DFT results

Ag + Cd system (two neutral atoms in free space), lowest-energy electronic solution found, classical scattering integral over the repulsive part of the pair potential, energy as E_CM | scalar-relativistic Hartree-Fock (remark: not checked against measurements) | diffusion cross section at 100 eV: 5.46 Å² | diffusion cross section at 300 eV: 3.46 Å² | diffusion cross section at 1000 eV: 1.92 Å² | diffusion cross section at 3000 eV: 1.06 Å²
Co + Os system (two neutral atoms in free space), lowest-energy electronic solution found, classical scattering integral over the repulsive part of the pair potential, energy as E_CM | scalar-relativistic CCSD(T) (remark: not checked against measurements; less sure, as one determinant describes the pair poorly) | diffusion cross section at 100 eV: 3.99 Å²
Pd + Cd system (two neutral atoms in free space), lowest-energy electronic solution found, classical scattering integral over the repulsive part of the pair potential, energy as E_CM | scalar-relativistic r2SCAN (remark: not checked against measurements) | diffusion cross section at 100 eV: 5.25 Å² | diffusion cross section at 300 eV: 3.37 Å² | diffusion cross section at 1000 eV: 1.88 Å² | diffusion cross section at 3000 eV: 1.04 Å²
Cd + Ba system (two neutral atoms in free space), lowest-energy electronic solution found, classical scattering integral over the repulsive part of the pair potential, energy as E_CM | scalar-relativistic PBE0 (remark: not checked against measurements) | diffusion cross section at 100 eV: 5.67 Å² | diffusion cross section at 300 eV: 3.62 Å² | diffusion cross section at 1000 eV: 2.08 Å² | diffusion cross section at 3000 eV: 1.12 Å²
an isolated pair of neutral N and Cd atoms, lowest electronic state found, classical scattering by the repulsive part of the potential, by centre-of-mass energy | scalar-relativistic ωB97M-V (remark: not checked against measurements) | diffusion cross section at 100 eV: 2.74 Å² | diffusion cross section at 300 eV: 1.59 Å² | diffusion cross section at 1000 eV: 0.799 Å² | diffusion cross section at 3000 eV: 0.357 Å²
Ar + Kr system (two neutral atoms in free space), lowest-energy electronic solution found, classical scattering integral over the repulsive part of the pair potential, energy as E_CM | scalar-relativistic r2SCAN (remark: this method missed its lab check on noble gases' repulsion below 80 eV) | diffusion cross section at 100 eV: 4.44 Å² | diffusion cross section at 300 eV: 2.49 Å² | diffusion cross section at 1000 eV: 1.17 Å² | diffusion cross section at 3000 eV: 0.561 Å²
Si + I system (two neutral atoms in free space), lowest-energy electronic solution found, classical scattering integral over the repulsive part of the pair potential, energy as E_CM | scalar-relativistic r2SCAN (remark: not checked against measurements) | diffusion cross section at 100 eV: 4.38 Å² | diffusion cross section at 300 eV: 2.52 Å² | diffusion cross section at 1000 eV: 1.28 Å² | diffusion cross section at 3000 eV: 0.603 Å²
Ca + Rh system (two neutral atoms in free space), lowest-energy electronic solution found, classical scattering integral over the repulsive part of the pair potential, energy as E_CM | scalar-relativistic PBE0 (remark: not checked against measurements) | diffusion cross section at 100 eV: 3.75 Å² | diffusion cross section at 300 eV: 2.39 Å² | diffusion cross section at 1000 eV: 1.33 Å² | diffusion cross section at 3000 eV: 0.664 Å²
Ti + Sn system (two neutral atoms in free space), lowest-energy electronic solution found, classical scattering integral over the repulsive part of the pair potential, energy as E_CM | scalar-relativistic PBE0 (remark: not checked against measurements) | diffusion cross section at 100 eV: 4.58 Å² | diffusion cross section at 300 eV: 2.75 Å² | diffusion cross section at 1000 eV: 1.43 Å² | diffusion cross section at 3000 eV: 0.734 Å²
Ba + W system (two neutral atoms in free space), lowest-energy electronic solution found, classical scattering integral over the repulsive part of the pair potential, energy as E_CM | scalar-relativistic r2SCAN (remark: not checked against measurements) | diffusion cross section at 100 eV: 5.74 Å² | diffusion cross section at 300 eV: 3.76 Å² | diffusion cross section at 1000 eV: 2.17 Å² | diffusion cross section at 3000 eV: 1.22 Å²
Ge + Sr system (two neutral atoms in free space), lowest-energy electronic solution found, classical scattering integral over the repulsive part of the pair potential, energy as E_CM | scalar-relativistic ωB97M-V (remark: not checked against measurements) | diffusion cross section at 100 eV: 4.44 Å² | diffusion cross section at 300 eV: 2.67 Å² | diffusion cross section at 1000 eV: 1.44 Å² | diffusion cross section at 3000 eV: 0.757 Å²
Cl + Ba system (two neutral atoms in free space), lowest-energy electronic solution found, classical scattering integral over the repulsive part of the pair potential, energy as E_CM | scalar-relativistic CCSD(T) (remark: not checked against measurements) | diffusion cross section at 100 eV: 4.97 Å² | diffusion cross section at 300 eV: 2.93 Å² | diffusion cross section at 1000 eV: 1.42 Å² | diffusion cross section at 3000 eV: 0.683 Å²